Q: What does HISS give for a neutral zirconium vacancy in cubic Co4TaZr in No. 216 (supercell of 24 atoms)?
A: The N(E) within ~0.4 eV of E_F is 0.488 states/eV per atom, the near-E_F spin polarization is 5.51 %, the total magnetic moment per cell is 24.12 μB and the maximum spin magnetic moment on a single atom is 2.141 μB.

Task: estimate the GGA-PBEsol result for rhombohedral Pt4Rh in No. 166.
Answer: N(E) within ~0.2 eV of E_F 1.774 states/eV per atom, Hill-averaged shear modulus G_H 84.60 GPa, isotropic Young's modulus in the Voigt–Reuss–Hill (VRH) scheme 231.3 GPa, elastic modulus C11 417.6 GPa, elastic modulus C12 235.1 GPa and elastic modulus C13 220.0 GPa

Q: What does GAM give for tetragonal BiGaSn2In4 in No. 115 (remark: doubtful: it includes the strain energy of another functional's geometry)?
A: The E_mix (ref. In6GaBi and Sn6GaBi, both P4/mmm) is 12.42 meV per atom.

Q: What does rev-vdW-DF2 give for In substituting for Zn (site 3 of 4) in Zn8S7Se in P-4m2 (12.5% In)?
A: The calculated largest E_g near the Fermi energy is 0.861 eV and the calculated energy of the lowest unoccupied state relative to the highest occupied state is 0.000 eV.

Q: What does GGA-PBEsol give for a scandium substitutional on platinum in hexagonal Sn3Pt2 in No. 194 (Sc doping level: 8.33%)?
A: The N(E) within ~0.4 eV of E_F is 0.378 states/eV per atom.

Task: estimate the r2SCAN+rVV10 result for neutral hydrogen at an interstitial site in orthorhombic MnTiO4 in No. 66 (36-atom cell, chemical potentials of the pure elements) (remark: doubtful: it includes the strain energy of another functional's geometry).
Answer: formation enthalpy 1.84 eV

Task: estimate the GGA-PBEsol result for a scandium substitutional on tantalum in cubic CuCo2Ta in No. 225 (1/8 substitution) (remark: doubtful: the average over energy may be far from the value at the Fermi level itself, and can even change the other way).
Answer: N(E) within ~0.4 eV of E_F 0.748 states/eV per atom

Task: estimate the SOGGA result for the (11-20) facet of trigonal Ga2AgAu2Sc in No. 164 (6.7 Å thick layer) (remark: doubtful: it includes the strain energy of another functional's geometry).
Answer: surface energy γ 1.33 J/m2